Computed values

Q: What does r²SCAN give for Zr8O2N3 (R-3m)?
A: The density is 6.91 g/cm³, the energy above competing phases is 106 meV/atom, the cohesive energy is 6.79 eV/atom and the states at Fermi level is 0.46 per eV per atom.